At the PBEsol ΔSCF on r2SCAN geometries level, Sr on Hf's site in monoclinic HfO2 (space group P21/c) (charge -2, atom: Hf with 7 O at 2.00 to 2.29 Å, 3.3 Å from the defect) (remark: such values missed their lab check, which had only other elements; the frozen core may make Hf's shifts 10 to 20% too large) shows a Hf 4f core-level shift relative to the perfect crystal of -0.60 eV.